Calculated properties

Within PET-OMat-S (machine-learned potential), HgCN2 (I-42d) (remark: without LO-TO splitting) is found to have an ω_max(Γ) of 2011 cm-1.